Computed values

Cr3Ni (space group Pm-3n), platinum incorporated on the nickel sublattice (PtNi), substituted fraction x = 1/8 / r2SCAN meta-GGA / electronic density of states near the Fermi level (within about 0.4 eV) 1.321 states/eV per atom
PSn3Zr5 (space group P6_3/mcm), bismuth incorporated on the phosphorus sublattice (BiP), substituted fraction x = 1/4 / r2SCAN meta-GGA / electronic density of states near the Fermi level (within about 0.4 eV) 0.481 states/eV per atom
CSe5Y6 (space group C2/m) / DFT (PBEsol) / electronic density of states near the Fermi level (within about 0.4 eV) 0.394 states/eV per atom
IrSiU (space group Pnma) / r2SCAN meta-GGA / electronic density of states near the Fermi level (within about 0.4 eV) 0.997 states/eV per atom / spin polarization ratio near the Fermi energy 32.38 % / largest single-site spin moment (m_max) 1.828 μ_B
Cr4NiGaS8 (space group I-4m2) / r2SCAN+rVV10 (remark: doubtful: the run may have ended in a false, metastable or unconverged electronic or spin state) / electronic density of states near the Fermi level (within about 0.4 eV) 0.250 states/eV per atom / spin polarization ratio near the Fermi energy -81.09 %
rock-salt CdSe, magnesium incorporated on the cadmium sublattice (MgCd), substituted fraction x = 1/27 / DFT (PBEsol) / electronic density of states near the Fermi level (within about 0.4 eV) 0.278 states/eV per atom
NbZr2 (space group P4/nmm), neutral zirconium on the niobium site (ZrNb), 24-atom host supercell / r2SCAN+SOC / electronic density of states near the Fermi level (within about 0.4 eV) 1.396 states/eV per atom
Ru6Ta5MoNi4 (space group Fmm2) / r2SCAN+rVV10 / electronic density of states near the Fermi level (within about 0.4 eV) 0.969 states/eV per atom